Formula  Symmetry  Method  Effective mass of electrons [mₑ]
Ca1 F6 Mg1 Rb2  Fm-3m, #225  M11-L  0.50
LaGaOSe2  Pbcm  r²SCAN+D3(BJ)-ATM  0.73